Q: What does GLLB-SC give for Mg3AsP (space group P-42m) (2 + 2 superlattice)?
A: The theoretical band gap is 2.04 eV.

Task: estimate the PBEsol+D3(BJ) result for Al3Ga3P4As2 (space group Cm) (2 + 2 superlattice).
Answer: theoretical band gap 1.30 eV

Task: estimate the r2SCAN result for HgAs2 (space group I4_122).
Answer: theoretical band gap 0.00 eV

Q: What does rev-vdW-DF2 give for an atomically thin sheet of iron(II) iodide (two layers, parallel, I over I)?
A: The theoretical band gap is 0.00 eV.

Task: estimate the HSE06@PBE result for a sheet of InSe (two layers, turned 180°, Se over Se).
Answer: theoretical band gap 1.83 eV

Q: What does PBE give for Cu2TaNbO6 (space group R-3) (1 + 1 superlattice)?
A: The theoretical band gap is 0.55 eV.

Experiment gives HfSiO4 (amorphous) a band gap of 6.0 eV.
Q: What does PBE give for hafnium silicate (space group P2_1/c)?
A: The theoretical band gap is 3.08 eV.

Q: What does HSE06 give for lithium aluminum disulfide (space group P3m1)?
A: The theoretical band gap is 2.56 eV.

Task: estimate the LDA result for ordered Sn0.75Si0.125Ge0.125 (space group P-4m2) (1 + 1 superlattice).
Answer: theoretical band gap 0.00 eV

Task: estimate the r²SCAN+rVV10 result for an atomically thin sheet of WSSe (two layers, parallel, S over W).
Answer: theoretical band gap 1.21 eV

Task: estimate the LDA result for As2FeGaO6 (space group R3m) (remark: not the ground state).
Answer: theoretical band gap 0.65 eV

Q: What does LDA give for an atomically thin sheet of ordered In0.5Ga0.5Te (two layers, turned 180°, Te over a hollow)?
A: The theoretical band gap is 0.64 eV.